Computed values

Task: estimate the DFT (r2SCAN) result for Ge replacing Ta in tantalum silicide TaSi₂ (space group P6₂22) (remark: not checked against measurements).
Answer: solution energy of Ge relative to bulk Ge and bulk Ta 5.29 eV